Crystal, Case, Theory, Remark, Result
RuCp2 adsorbed on amorphous HfO2 with 6.7 OH per nm², "coverage 0.84 per nm², intact", r2SCAN+rVV10, "one small patch, and a learned potential made the glass", "E_def,surf 0.05 eV; adsorbate deformation energy 0.03 eV; interaction energy of the strained adsorbate and surface in the distortion/interaction analysis -1.12 eV; non-local van der Waals contribution to the adsorption energy -0.59 eV"
MoO2Cl2 adsorbed on bare Al(111), "coverage 0.91 per nm², intact", r2SCAN+rVV10, "partly dissociated, with a bond stretched by over 18%; at best metastable, as a reacted form is lower in r2SCAN+rVV10", "E_def,surf 0.85 eV; adsorbate deformation energy 5.74 eV; interaction energy of the strained adsorbate and surface in the distortion/interaction analysis -8.90 eV; non-local van der Waals contribution to the adsorption energy -0.42 eV; adsorption ΔZPE 0.00 eV; highest harmonic wavenumber of the adsorbate 693 1/cm"
MoF6 adsorbed on bare rutile-phase SnO2(110), "coverage 0.78 per nm², intact", r2SCAN+rVV10, "the gap nearly closes, so it's sensitive to the cell and method; at best metastable, as a reacted form is lower in r2SCAN+rVV10", "E_def,surf 0.08 eV; adsorbate deformation energy 0.18 eV; interaction energy of the strained adsorbate and surface in the distortion/interaction analysis -1.30 eV; non-local van der Waals contribution to the adsorption energy -0.39 eV"
dimethylaluminum chloride on clean Re(0001), "coverage 0.95 per nm², intact", r2SCAN+rVV10, "at best metastable, as a reacted form is lower in r2SCAN+rVV10", "E_def,surf 0.21 eV; adsorbate deformation energy 1.47 eV; interaction energy of the strained adsorbate and surface in the distortion/interaction analysis -3.91 eV; non-local van der Waals contribution to the adsorption energy -0.59 eV"
"1,2,4-triazole adsorbed on Ru(0001), with a full layer of H in fcc hollows", "coverage 0.99 per nm², intact", r2SCAN+rVV10, -, "E_def,surf 0.26 eV; adsorbate deformation energy 0.02 eV; interaction energy of the strained adsorbate and surface in the distortion/interaction analysis -0.74 eV; non-local van der Waals contribution to the adsorption energy -0.34 eV"
HF on anatase TiO2(101) fluorinated to 5.2 nm⁻² terminal F plus 5.2 nm⁻² bridging F, "coverage 0.86 per nm², intact", r2SCAN+rVV10, -, "E_def,surf 0.04 eV; adsorbate deformation energy 0.00 eV; interaction energy of the strained adsorbate and surface in the distortion/interaction analysis -0.30 eV; non-local van der Waals contribution to the adsorption energy -0.08 eV; adsorption ΔZPE 0.06 eV; highest harmonic wavenumber of the adsorbate 3922 1/cm"
"benzene adsorbed on W(110), with half a layer of O in threefold hollows (2×1)", "coverage 0.88 per nm², intact", r2SCAN+rVV10, -, "E_def,surf 0.01 eV; adsorbate deformation energy 0.01 eV; interaction energy of the strained adsorbate and surface in the distortion/interaction analysis -0.73 eV; non-local van der Waals contribution to the adsorption energy -0.46 eV"
"SnCl4/Si(100)-p(2×2), clean surface with buckled dimers", "coverage 0.85 per nm², intact", r2SCAN+rVV10, "partly dissociated, with a bond stretched by over 18%; at best metastable, as a reacted form is lower in r2SCAN+rVV10", "E_def,surf 1.24 eV; adsorbate deformation energy 5.77 eV; interaction energy of the strained adsorbate and surface in the distortion/interaction analysis -11.36 eV; non-local van der Waals contribution to the adsorption energy -0.53 eV; adsorption ΔZPE 0.00 eV; highest harmonic wavenumber of the adsorbate 432 1/cm"
"Hf(MeCp)2Me(OMe) adsorbed on dried amorphous SiO2, with strained, exposed Si and 1.4 free OH per nm²", "coverage 0.69 per nm², intact", r2SCAN+rVV10, "one small patch, and a learned potential made the glass; the surface is metastable, as it has a lower form", "E_def,surf 1.97 eV; adsorbate deformation energy 1.52 eV; interaction energy of the strained adsorbate and surface in the distortion/interaction analysis -5.63 eV; non-local van der Waals contribution to the adsorption energy -0.90 eV"
"acetic acid adsorbed on hydroxylated β-Ga2O3(010), with 5.8 terminal OH and 5.8 bridging OH per nm²", "coverage 0.73 per nm², intact", r2SCAN+rVV10, -, "E_def,surf 0.53 eV; adsorbate deformation energy 0.50 eV; interaction energy of the strained adsorbate and surface in the distortion/interaction analysis -2.50 eV; non-local van der Waals contribution to the adsorption energy -0.30 eV"
"imidazole adsorbed on hydroxylated monoclinic ZrO2(-111), with 4.5 bridging OH per nm²", "coverage 0.75 per nm², intact", r2SCAN+rVV10, -, "E_def,surf 0.26 eV; adsorbate deformation energy 0.04 eV; interaction energy of the strained adsorbate and surface in the distortion/interaction analysis -1.63 eV; non-local van der Waals contribution to the adsorption energy -0.31 eV"
"tBuCOOH adsorbed on Si0.5Ge0.5(100)-(2×1), with one H on each dimer atom", "coverage 0.82 per nm², intact", r2SCAN+rVV10, "one random arrangement of the alloy; at best metastable, as a reacted form is lower in r2SCAN+rVV10", "E_def,surf 0.01 eV; adsorbate deformation energy 0.02 eV; interaction energy of the strained adsorbate and surface in the distortion/interaction analysis -0.44 eV; non-local van der Waals contribution to the adsorption energy -0.28 eV"
"SiMe3Cl adsorbed on AlN(0001), with NH2 on three in four of the top Al atoms and NH3 on the rest", "coverage 1.00 per nm², intact", r2SCAN+rVV10, the slab has an unscreened polarization field, "E_def,surf 0.01 eV; adsorbate deformation energy 0.01 eV; interaction energy of the strained adsorbate and surface in the distortion/interaction analysis -0.44 eV; non-local van der Waals contribution to the adsorption energy -0.27 eV"
H2/Ge(100)-(2×1)-H (one H bonded to each dimer atom), "coverage 0.78 per nm², intact", r2SCAN+rVV10, -, "E_def,surf 0.00 eV; adsorbate deformation energy 0.00 eV; interaction energy of the strained adsorbate and surface in the distortion/interaction analysis -0.05 eV; non-local van der Waals contribution to the adsorption energy -0.05 eV; adsorption ΔZPE 0.04 eV; highest harmonic wavenumber of the adsorbate 4383 1/cm"
adsorbed TiCl4 on amorphous Al2O3 at an OH coverage of 7.2 groups per nm², "coverage 0.90 per nm², intact", r2SCAN+rVV10, "one small patch, and a learned potential made the glass; the surface is metastable, as it has a lower form", "E_def,surf 0.68 eV; adsorbate deformation energy 1.11 eV; interaction energy of the strained adsorbate and surface in the distortion/interaction analysis -3.39 eV; non-local van der Waals contribution to the adsorption energy -0.58 eV; adsorption ΔZPE 0.02 eV; highest harmonic wavenumber of the adsorbate 473 1/cm"
"tricarbonyl(1,3-cyclohexadiene)ruthenium adsorbed on bare monoclinic WO3(001)", "coverage 0.92 per nm², intact", r2SCAN+rVV10, -, "E_def,surf 0.10 eV; adsorbate deformation energy 0.03 eV; interaction energy of the strained adsorbate and surface in the distortion/interaction analysis -1.12 eV; non-local van der Waals contribution to the adsorption energy -0.52 eV"
SiMe3F adsorbed on bare Mo(110), "coverage 0.89 per nm², intact", r2SCAN+rVV10, "at best metastable, as a reacted form is lower in r2SCAN+rVV10", "E_def,surf 0.04 eV; adsorbate deformation energy 0.05 eV; interaction energy of the strained adsorbate and surface in the distortion/interaction analysis -0.78 eV; non-local van der Waals contribution to the adsorption energy -0.38 eV"
dimethylaluminum chloride on clean Cu(111), "coverage 1.14 per nm², intact", r2SCAN+rVV10, -, "E_def,surf 0.04 eV; adsorbate deformation energy 0.68 eV; interaction energy of the strained adsorbate and surface in the distortion/interaction analysis -2.02 eV; non-local van der Waals contribution to the adsorption energy -0.47 eV"
SiBr4 on clean Co(0001), "coverage 1.19 per nm², intact", r2SCAN+rVV10, "at best metastable, as a reacted form is lower in r2SCAN+rVV10", "E_def,surf 0.05 eV; adsorbate deformation energy 0.03 eV; interaction energy of the strained adsorbate and surface in the distortion/interaction analysis -0.86 eV; non-local van der Waals contribution to the adsorption energy -0.60 eV; adsorption ΔZPE 0.00 eV; highest harmonic wavenumber of the adsorbate 482 1/cm"
"PH3 on O-terminated TiN(111), with 1 ML O in the next-layer N sites and 1/3 of the O atoms capped by H", "coverage 1.08 per nm², intact", r2SCAN+rVV10, an idealized termination, "E_def,surf 0.02 eV; adsorbate deformation energy 0.01 eV; interaction energy of the strained adsorbate and surface in the distortion/interaction analysis -0.39 eV; non-local van der Waals contribution to the adsorption energy -0.15 eV; adsorption ΔZPE 0.05 eV; highest harmonic wavenumber of the adsorbate 2440 1/cm"
GaMe3 adsorbed on bare bixbyite Y2O3(111), "coverage 0.52 per nm², intact", r2SCAN+rVV10, -, "E_def,surf 0.21 eV; adsorbate deformation energy 0.53 eV; interaction energy of the strained adsorbate and surface in the distortion/interaction analysis -2.93 eV; non-local van der Waals contribution to the adsorption energy -0.40 eV"
"AlMe2Cl adsorbed on amorphous Si2N2O with 1.7 NH2, 3.4 OH and 3.4 NH per nm²", "coverage 0.85 per nm², intact", r2SCAN+rVV10, "one small patch, and a learned potential made the glass; the surface is metastable, as it has a lower form", "E_def,surf 0.45 eV; adsorbate deformation energy 0.48 eV; interaction energy of the strained adsorbate and surface in the distortion/interaction analysis -2.57 eV; non-local van der Waals contribution to the adsorption energy -0.36 eV"
"AlCl3 adsorbed on H-terminated 4H-SiC(0001), with one H on each top Si atom", "coverage 1.02 per nm², intact", r2SCAN+rVV10, -, "E_def,surf 0.06 eV; adsorbate deformation energy 0.15 eV; interaction energy of the strained adsorbate and surface in the distortion/interaction analysis -0.66 eV; non-local van der Waals contribution to the adsorption energy -0.29 eV; adsorption ΔZPE 0.02 eV; highest harmonic wavenumber of the adsorbate 591 1/cm"
N2H4 adsorbed on a bare NiAl(110) slab, "coverage 1.08 per nm², intact", r2SCAN+rVV10, -, "E_def,surf 0.08 eV; adsorbate deformation energy 0.13 eV; interaction energy of the strained adsorbate and surface in the distortion/interaction analysis -1.39 eV; non-local van der Waals contribution to the adsorption energy -0.20 eV; adsorption ΔZPE 0.07 eV; highest harmonic wavenumber of the adsorbate 3472 1/cm"